{"compound": "gaseous Se(tBu)2", "system": "name: bis(tert-butyl)selenium", "method": "binary-encounter-Bethe (BEB) theory on Hartree-Fock orbitals with an ωB97M-V threshold", "remark": "this method missed its lab check", "maximum total electron-impact ionization cross section [Å²]": 25.6}
{"compound": "gaseous P(SiMe3)Cl2", "system": "name: dichloro(trimethylsilyl)phosphine", "method": "binary-encounter-Bethe (BEB) theory on Hartree-Fock orbitals with an ωB97M-V threshold", "remark": "this method missed its lab check", "maximum total electron-impact ionization cross section [Å²]": 21.1}
{"compound": "gaseous NiCl2(OH2)", "system": "name: aquadichloronickel", "method": "binary-encounter-Bethe (BEB) theory on G0W0 levels//ωB97X-D3(BJ)", "remark": "not checked against measurements", "maximum total electron-impact ionization cross section [Å²]": 12.3, "E(σ_max) for electron-impact ionization [eV]": 84}
{"compound": "gaseous HCS", "system": "name: thioformyl radical", "method": "binary-encounter-Bethe (BEB) theory on G0W0 levels//ωB97X-D3(BJ)", "remark": "this method missed its lab check", "maximum total electron-impact ionization cross section [Å²]": 6.05}
{"compound": "gaseous RuS2", "system": "name: ruthenium disulfide", "method": "binary-encounter-Bethe (BEB) theory on G0W0 levels//ωB97X-D3(BJ)", "remark": "not checked against measurements; a ground state's spin is unsure", "maximum total electron-impact ionization cross section [Å²]": 13.8, "E(σ_max) for electron-impact ionization [eV]": 64}
{"compound": "gaseous SiBr3I", "system": "name: tribromoiodosilane", "method": "binary-encounter-Bethe (BEB) theory on Hartree-Fock orbitals with an ωB97M-V threshold", "remark": "this method missed its lab check", "maximum total electron-impact ionization cross section [Å²]": 19.1}
{"compound": "gaseous Te(SiMe3)2", "system": "name: bis(trimethylsilyl)tellurium", "method": "binary-encounter-Bethe (BEB) theory on Hartree-Fock orbitals with an ωB97M-V threshold", "remark": "this method missed its lab check", "maximum total electron-impact ionization cross section [Å²]": 29.3}
{"compound": "gaseous SiH2MeCl", "system": "name: chloro(methyl)silane", "method": "binary-encounter-Bethe (BEB) theory on Hartree-Fock orbitals with an ωB97M-V threshold", "remark": "this method missed its lab check", "maximum total electron-impact ionization cross section [Å²]": 9.74}
{"compound": "gaseous Co(CO)2(NO)(NH3)", "system": "name: amminedicarbonyl(nitrosyl)cobalt", "method": "binary-encounter-Bethe (BEB) theory on G0W0 levels//ωB97X-D3(BJ)", "remark": "not checked against measurements; spin-contaminated", "maximum total electron-impact ionization cross section [Å²]": 17.1, "E(σ_max) for electron-impact ionization [eV]": 96}
{"compound": "gaseous In(OiPr)2", "system": "name: diisopropoxoindium", "method": "binary-encounter-Bethe (BEB) theory on Hartree-Fock orbitals with an ωB97M-V threshold", "remark": "this method missed its lab check", "maximum total electron-impact ionization cross section [Å²]": 22.4}
{"compound": "gaseous WCl5(NCO)", "system": "name: pentachloro(isocyanato)tungsten", "method": "binary-encounter-Bethe (BEB) theory on G0W0 levels//ωB97X-D3(BJ)", "remark": "not checked against measurements", "maximum total electron-impact ionization cross section [Å²]": 26.3, "E(σ_max) for electron-impact ionization [eV]": 72}
{"compound": "gaseous GeCl3(NC4H8)", "system": "name: trichloro(pyrrolidino)germane", "method": "binary-encounter-Bethe (BEB) theory on Hartree-Fock orbitals with an ωB97M-V threshold", "remark": "this method missed its lab check", "maximum total electron-impact ionization cross section [Å²]": 22.9}
{"compound": "gaseous HfBr3", "system": "name: hafnium tribromide", "method": "binary-encounter-Bethe (BEB) theory on G0W0 levels//ωB97X-D3(BJ)", "remark": "not checked against measurements", "maximum total electron-impact ionization cross section [Å²]": 17.2, "E(σ_max) for electron-impact ionization [eV]": 60}
{"compound": "gaseous GeCl(OH)2", "system": "name: chlorodihydroxogermanium", "method": "binary-encounter-Bethe (BEB) theory on G0W0 levels//ωB97X-D3(BJ)", "remark": "this method missed its lab check", "maximum total electron-impact ionization cross section [Å²]": 10.4}
{"compound": "gaseous GaMe(NHtBu)", "system": "name: (tert-butylamido)(methyl)gallium", "method": "binary-encounter-Bethe (BEB) theory on Hartree-Fock orbitals with an ωB97M-V threshold", "remark": "this method missed its lab check", "maximum total electron-impact ionization cross section [Å²]": 18.9}
{"compound": "gaseous AlF(OH)2", "system": "name: fluorodihydroxoaluminium", "method": "binary-encounter-Bethe (BEB) theory on G0W0 levels//ωB97X-D3(BJ)", "remark": "this method missed its lab check", "maximum total electron-impact ionization cross section [Å²]": 7.44}
{"compound": "gaseous InMeCl", "system": "name: chloro(methyl)indium", "method": "binary-encounter-Bethe (BEB) theory on Hartree-Fock orbitals with an ωB97M-V threshold", "remark": "this method missed its lab check", "maximum total electron-impact ionization cross section [Å²]": 10.4}
{"compound": "gaseous Te(SiMe3)", "system": "name: (trimethylsilyl)tellurium", "method": "binary-encounter-Bethe (BEB) theory on Hartree-Fock orbitals with an ωB97M-V threshold", "remark": "this method missed its lab check", "maximum total electron-impact ionization cross section [Å²]": 17.2}
{"compound": "gaseous ScCl2Br", "system": "name: bromodichloroscandium", "method": "binary-encounter-Bethe (BEB) theory on G0W0 levels//ωB97X-D3(BJ)", "remark": "not checked against measurements", "maximum total electron-impact ionization cross section [Å²]": 14.4, "E(σ_max) for electron-impact ionization [eV]": 66}
{"compound": "gaseous As(SiH3)2", "system": "name: bis(silyl)arsenic", "method": "binary-encounter-Bethe (BEB) theory on Hartree-Fock orbitals with an ωB97M-V threshold", "remark": "this method missed its lab check", "maximum total electron-impact ionization cross section [Å²]": 13.0}
{"compound": "gaseous BH2(vinyl)", "system": "name: vinylborane", "method": "binary-encounter-Bethe (BEB) theory on Hartree-Fock orbitals with an ωB97M-V threshold", "remark": "this method missed its lab check", "maximum total electron-impact ionization cross section [Å²]": 7.27}
{"compound": "gaseous Pd(allyl)", "system": "name: (allyl)palladium", "method": "binary-encounter-Bethe (BEB) theory on G0W0 levels//ωB97X-D3(BJ)", "remark": "not checked against measurements", "maximum total electron-impact ionization cross section [Å²]": 16.6, "E(σ_max) for electron-impact ionization [eV]": 72}
{"compound": "gaseous SiMe2Et", "system": "name: ethyldimethylsilicon", "method": "binary-encounter-Bethe (BEB) theory on G0W0 levels//ωB97X-D3(BJ)", "remark": "this method missed its lab check", "maximum total electron-impact ionization cross section [Å²]": 16.6}
{"compound": "gaseous GaH3(py)", "system": "name: trihydrido(pyridine)gallium", "method": "binary-encounter-Bethe (BEB) theory on Hartree-Fock orbitals with an ωB97M-V threshold", "remark": "this method missed its lab check", "maximum total electron-impact ionization cross section [Å²]": 15.6}